First-principles data

Si-site As (site 5 of 5) in Si5C7 [#6] (substitution level 1/20) was studied in r²SCAN+D3(BJ), where its energy of substitution equals 2.43 eV.
Within PBEsol, Sb substituting for Ir in Ca4IrO6 [R-3c] (1 in 4) is found to have an energy of substitution of -2.06 eV.
Se-site Sb in Sn3SeTe2 [#164] (substitution level 1/4) was studied in r2SCAN (remark: doubtful), where its energy of substitution equals 0.90 eV.
Within MS-PBEl, Ni-site Bi in NiRh2S4 [#141] (substitution level 1/4) (remark: doubtful: it includes the strain energy of another functional's geometry) is found to have an energy of substitution of 1.50 eV.